Computed values

According to G0W0@ωB97X-D3(BJ)//ωB97X-D3(BJ), gaseous Zn(NEtMe)2 (name: bis(ethylmethylamido)zinc) (remark: not checked against measurements) has a binding energy of the occupied level numbered 14 from the HOMO, degenerate sets counted once of 16.6 eV, a binding energy of the occupied level numbered 15 from the HOMO, degenerate sets counted once of 16.7 eV, a binding energy of the occupied level numbered 16 from the HOMO, degenerate sets counted once of 19.2 eV, a binding energy of the occupied level numbered 17 from the HOMO, degenerate sets counted once of 19.6 eV, a binding energy of the occupied level numbered 18 from the HOMO, degenerate sets counted once of 21.2 eV and a binding energy of the occupied level numbered 19 from the HOMO, degenerate sets counted once of 23.9 eV.
According to G0W0@ωB97X-D3(BJ)//ωB97X-D3(BJ), gaseous ZnEt(tBu) (name: (tert-butyl)(ethyl)zinc) (remark: not checked against measurements) has a binding energy of the occupied level numbered 14 from the HOMO, degenerate sets counted once of 16.4 eV, a binding energy of the occupied level numbered 15 from the HOMO, degenerate sets counted once of 17.9 eV, a binding energy of the occupied level numbered 16 from the HOMO, degenerate sets counted once of 19.8 eV, a binding energy of the occupied level numbered 17 from the HOMO, degenerate sets counted once of 22.0 eV, a binding energy of the occupied level numbered 18 from the HOMO, degenerate sets counted once of 23.6 eV and a binding energy of the occupied level numbered 19 from the HOMO, degenerate sets counted once of 24.8 eV.
At the G0W0@ωB97X-D3(BJ)//ωB97X-D3(BJ) level, gaseous SnEt2Cl2 (name: dichlorodiethyltin) (remark: not checked against measurements) shows a binding energy of the occupied level numbered 14 from the HOMO, degenerate sets counted once of 20.7 eV, a binding energy of the occupied level numbered 15 from the HOMO, degenerate sets counted once of 24.1 eV, a binding energy of the occupied level numbered 16 from the HOMO, degenerate sets counted once of 24.4 eV and a binding energy of the occupied level numbered 17 from the HOMO, degenerate sets counted once of 24.7 eV.
At the G0W0@ωB97X-D3(BJ)//ωB97X-D3(BJ) level, gaseous BiPh3 (name: triphenylbismuth) (remark: not checked against measurements) shows a binding energy of the occupied level numbered 14 from the HOMO, degenerate sets counted once of 16.9 eV, a binding energy of the occupied level numbered 15 from the HOMO, degenerate sets counted once of 18.0 eV, a binding energy of the occupied level numbered 16 from the HOMO, degenerate sets counted once of 19.2 eV, a binding energy of the occupied level numbered 17 from the HOMO, degenerate sets counted once of 19.4 eV, a binding energy of the occupied level numbered 18 from the HOMO, degenerate sets counted once of 19.6 eV and a binding energy of the occupied level numbered 19 from the HOMO, degenerate sets counted once of 23.2 eV.